formula, system, theory, remark, E(lowest product found) − E(separated reactants) for the same dissociation (product bonding may differ from the equation) [eV]
bare m-HfO2(001) surface, "etch step HF(g) → F (on 2 Hf) + H (on 1 O) (HF splitting its H-F bond, starting over Hf and O), simulation cell with a 1.06 nm² cross-section parallel to the surface", ωB97M-V//r²SCAN+rVV10, "not checked against measurements; other bonds change too; the surface is metastable, as it has a lower form", -3.16